Calculated properties

ωB97X-V gives the product-side complex on the gas-phase ligand-exchange pathway from MoCl5 + AlH3 to MoHCl4 + AlH2Cl (2S+1 = 2) an internuclear distance R(Mo–Al) of the additional bond between the two reactant fragments of 3.02 Å, a Mayer bond order (MBO) of the additional Mo–Al bond linking the reactants of 0.27, an internuclear distance R(Mo–H) of the additional bond between the two reactant fragments of 1.72 Å, a Mayer bond order (MBO) of the additional Mo–H bond linking the reactants of 0.65, an internuclear distance R(Cl–Al) of the additional bond between the two reactant fragments of 2.19 Å and a Mayer bond order (MBO) of the additional Cl–Al bond linking the reactants of 0.82.